Calculated properties

| formula | space group | theory | E_f [eV atom⁻¹] | experimental value |
|---|---|---|---|---|
| tetragonal Sr2IBrF2 | P4mm, tetragonal | r²SCAN+rVV10 | -3.29 | - |
| tetragonal AuIr2Hf2 | P4/mbm, tetragonal | DFT-PBE | -0.73 | - |
| monoclinic NbBr5 | C2/m, monoclinic | r²SCAN+rVV10 | -1.01 | NbBr5 (monoclinic): formation enthalpy = -556 kJ/mol (298 K) |
| rhombohedral Si6HBr | R3m, rhombohedral | optB86b-vdW | -0.09 | - |
| rhombohedral Y2TeI2 | R-3m, rhombohedral | r²SCAN+rVV10 | -1.52 | - |
| monoclinic ZrIn2Br6 | P21/c, monoclinic | r²SCAN+rVV10 | -1.24 | - |
| tetragonal Be2Ir2Gd | I4/mmm, tetragonal | DFT-r2SCAN | -0.59 | - |
| Na3Tl5S8 | C2 | DFT-r2SCAN | -0.59 | - |
| trigonal HfLi2F6 | P-31m, trigonal | r²SCAN0 | -3.81 | - |
| orthorhombic BaLi2P2O7 | Cmm2, orthorhombic | DFT-r2SCAN | -2.67 | - |
| monoclinic NiKO2 | C2/m, monoclinic | r²SCAN+rVV10 | -1.31 | - |
| tetragonal Fe2KOF5 | P4/mmm, tetragonal | r²SCAN+U | -2.54 | - |
| Sr2LaSbO6 | P21/c | DFT-r2SCAN | -2.85 | - |
| rhombohedral Cu4S3 | R-3m, rhombohedral | DFT-r2SCAN | -0.20 | - |
| orthorhombic HgBaSe2 | Pmc21, orthorhombic | r²SCAN+rVV10 | -1.34 | - |
| orthorhombic Co6AsP2 | Amm2, orthorhombic | DFT-r2SCAN | -0.23 | - |